Simulation summary

Calculations on the (11$\bar{2}$0) Ag$_3$Au$_3$In$_2$ surface (space group P3m1) (d$_{slab}$ = 5.9 Å) with PET-OMat-S (machine-learned potential) yield a γ$_{surf}$ of 0.50 J m-2.